* amorphous InGaZnO4 (cooled at 3 K/ps), Zn atom (bonded to 4 O; 3.47 Å from the defect) at interstitial H (charge +1; as a hydroxyl; nearest metals Zn at 2.4 Å, Zn at 2.4 Å, In at 2.6 Å, Zn at 2.7 Å and In at 2.9 Å): HSE06 on r2SCAN geometries (remark: such values missed their lab check; a learned potential made the glass) quadrupole coupling C_Q of ⁶⁷Zn -17.6 MHz
* amorphous In-Zn oxide (In:Zn = 1:5), Zn atom (bonded to 4 O; 3.53 Å from the defect) at interstitial H (charge +1; as a hydroxyl; nearest metals Zn at 2.5 Å, Zn at 2.5 Å, Zn at 2.6 Å, Zn at 2.7 Å and Zn at 2.8 Å): HSE06 on r2SCAN geometries (remark: such values missed their lab check; a learned potential made the glass; includes a lasting rearrangement of the glass) quadrupole coupling C_Q of ⁶⁷Zn 29.7 MHz
* amorphous In-Ga-Zn-O (In:Ga:Zn = 1:3:6), Zn atom (bonded to 4 O; 2.54 Å from the defect) at interstitial H (charge +1; as a hydroxyl; nearest metals Zn at 2.5 Å, Zn at 2.7 Å, In at 2.7 Å, Zn at 2.7 Å and Ga at 2.8 Å): DFT-r2SCAN (remark: such values missed their lab check; a learned potential made the glass; includes a lasting rearrangement of the glass) quadrupole coupling C_Q of ⁶⁷Zn 23.1 MHz, field-gradient asymmetry η 0.60
* amorphous In-Ga-Zn-O (In:Ga:Zn = 1:1:4), Zn atom (bonded to 5 O; to 4 O without the defect; 3.65 Å from the defect) at an O vacancy holding two H (charge 0; as two H on metals; the missing O was bonded to 2 Ga and 1 Zn; nearest metals Zn at 1.9 Å, Ga at 1.9 Å, Ga at 2.1 Å, Ga at 3.0 Å and Ga at 3.1 Å): LAK on r2SCAN geometries (remark: such values missed their lab check; a learned potential made the glass; includes a lasting rearrangement of the glass; the sign means little, as η is near 1) quadrupole coupling C_Q of ⁶⁷Zn 12.2 MHz